Calculated properties

orthorhombic rhodium silicide (RhSi) (Pnma), solute Zr atoms, chemical-potential range limited by precipitation of the pure elements or by vacancies forming spontaneously, without other compounds as competing phases
functional: DFT (r2SCAN)
remark: this method missed its lab check; may not be converged with the cell's size; this route is in doubt
Q (V_Rh mechanism, equilibrium, Rh-rich, from the most stable site): 7.20 eV
equilibrium Ea for Rh-vacancy-assisted diffusion from the ground-state site, Si-rich: 3.55 eV

RhAl (Pm-3m), dissolved Fe, rich limits set by the pure elements or spontaneous vacancies, ignoring other compounds
functional: optB86b-vdW on r2SCAN geometries
remark: the same calculation in r2SCAN missed its lab check; this route is in doubt
Q (V_Rh mechanism, equilibrium, Rh-rich, from the most stable site): 6.79 eV
equilibrium Ea for Rh-vacancy-assisted diffusion from the ground-state site, Al-rich: 3.86 eV